Calculated properties

| Compound | System | Functional | Remark | Thermodynamic transition level ε(-2/-3) relative to the valence band maximum of amorphous SiO2 [eV] | E_CBM(a-SiO2) − ε(-2/-3) [eV] |
|---|---|---|---|---|---|
| Si vacancy near the interface of a SiO2 layer on 4H-SiC(1-100) | at a depth of 2.8 Å in the 4H-SiC from interface 1, site bound to 4 C | HSE06 | one site in one model; this method missed its lab check | 5.05 | 2.43 |